* ordered Ta$_{0.75}$Nb$_{0.25}$N in C2: GGA-PBE mean distance from Nb to its 6 nearest neighbours 2.246 Å, mean distance from Ta to its 6 nearest neighbours 2.236 Å
* lithium metaniobate (LiNbO$_3$) in C2/m: GGA-PBEsol mean distance from Nb to its 6 nearest neighbours 1.985 Å
* ordered Ta$_{0.5}$Nb$_{0.5}$MoO$_4$ in P$\bar{1}$: GGA-PBE mean distance from Nb to its 6 nearest neighbours 2.059 Å
* NbV$_2$SnO$_8$ in Immm: r²SCAN mean distance from Nb to its 6 nearest neighbours 1.996 Å
* HfNb$_5$N$_6$ in C2/m: GGA-PBE mean distance from Nb to its 6 nearest neighbours 2.237 Å
* TaNbP2 in Pc: r²SCAN mean distance from Nb to its 6 nearest neighbours 2.537 Å, mean distance from Ta to its 6 nearest neighbours 2.536 Å
* Ti2NbVO8 in C222: GGA-PBEsol mean distance from Nb to its 6 nearest neighbours 1.975 Å
* Ta$_3$Nb$_3$As$_2$P$_4$ in Cm: GGA-PBEsol mean distance from Nb to its 6 nearest neighbours 2.547 Å, mean distance from Ta to its 6 nearest neighbours 2.550 Å
* ordered Ta$_{0.5}$Nb$_{0.5}$N in Pc: GGA-PBE mean distance from Nb to its 6 nearest neighbours 2.241 Å, mean distance from Ta to its 6 nearest neighbours 2.237 Å
* YScNb$_2$O$_8$ in P2: r²SCAN mean distance from Nb to its 6 nearest neighbours 2.015 Å
* ordered ScTa$_{0.5}$Nb$_{0.5}$O$_4$ in Immm: GGA-PBEsol mean distance from Nb to its 6 nearest neighbours 1.994 Å
* Ta3NbP4 in C2: r²SCAN mean distance from Nb to its 6 nearest neighbours 2.536 Å, mean distance from Ta to its 6 nearest neighbours 2.534 Å